DFT-LDA run on triclinic SrPb2(PF6)F5 [P1] finished: ρ = 5.77 g/cm^3
r2SCAN meta-GGA run on Ti2OF5 [I4/mmm] finished: ρ = 2.98 g/cm^3, decomposition energy ΔEd (compound minus competing phases) = 1 meV atom⁻¹, atomisation energy per atom = 5.68 eV per atom, DOS(EF) = 0.33 per eV per atom
r2SCAN meta-GGA run on orthorhombic CaNbO3 finished: ρ = 4.92 g/cm^3, decomposition energy ΔEd (compound minus competing phases) = 62 meV atom⁻¹, atomisation energy per atom = 6.47 eV per atom, DOS(EF) = 0.33 per eV per atom
r2SCAN meta-GGA run on rhombohedral U5BP2S2 [R-3m] finished: ρ = 10.18 g/cm^3, DOS(EF) = 0.74 per eV per atom